At the DFT (r2SCAN) level, FePt3 (#166) (at the lattice parameters of MoPt3) shows an average nearest-neighbour interatomic distance of 2.685 angstrom and an average distance from the Fe site to its 12 nearest neighbors of 2.715 angstrom.

At the DFT (r2SCAN) level, GaAlPSb (P3m1) (+2.25% shear strain between [0001] and [11-20]) shows an average nearest-neighbour interatomic distance of 2.450 angstrom, a shortest Ga–neighbor distance in the first coordination shell of 2.468 angstrom and a d_max from Ga to its first coordination shell of 2.649 angstrom.

According to DFT (r2SCAN), Nb3B4 (Immm) (+3% shear strain between [010] and [100]) has an average nearest-neighbour interatomic distance of 2.065 angstrom, a shortest B–neighbor distance in the first coordination shell of 1.811 angstrom and a d_max from B to its first coordination shell of 1.841 angstrom.

At the DFT (r2SCAN) level, Y2Ni2Sn (Immm) (on the lattice of Y2Ni2Al) shows an average nearest-neighbour interatomic distance of 2.613 angstrom and an average distance from the Sn site to its 4 nearest neighbors of 2.582 angstrom.

At the r²SCAN+rVV10 level, CrTlOCl4 (C2) (on the lattice of MoTlOCl4) shows an average nearest-neighbour interatomic distance of 2.202 angstrom and a mean first-shell distance ⟨R⟩ for the Cr site of 1.581 angstrom.

At the DFT (PBEsol) level, CsAg2OCl (#123) (at the lattice parameters of CsK2OCl) shows an average nearest-neighbour interatomic distance of 2.799 angstrom and an average distance from the Ag site to its 2 nearest neighbors of 2.516 angstrom.

According to HSE06+D3, α-CF4 (C2/c) (at 1 GPa) has an average nearest-neighbour interatomic distance of 1.324 angstrom, a shortest F–neighbor distance in the first coordination shell of 1.324 angstrom and a d_max from F to its first coordination shell of 1.325 angstrom.

According to DFT (r2SCAN), Nb2TiZr2N5 (#160) (at the lattice parameters of Cr2TiZr2N5) has an average nearest-neighbour interatomic distance of 2.160 angstrom and an average distance from the Nb site to its 6 nearest neighbors of 2.177 angstrom.